DFT results

According to r²SCAN, AgAuSn2Sr (space group I-4m2, No. 119) has a density of states at the Fermi level with spin-orbit coupling of 0.31 per eV per atom.
At the r²SCAN level, Ca3Ir3Mg (space group Cmcm, No. 63) shows a density of states at the Fermi level with spin-orbit coupling of 0.44 per eV per atom and a cohesive energy per atom with spin-orbit coupling (SOC) of 4.32 eV atom⁻¹.
At the r²SCAN level, Au2MnZn (space group P4/mmm, No. 123) shows a density of states at the Fermi level with spin-orbit coupling of 0.28 per eV per atom.
According to r²SCAN, PdPt8Ru2 (space group C2/m, No. 12) has a density of states at the Fermi level with spin-orbit coupling of 1.22 per eV per atom.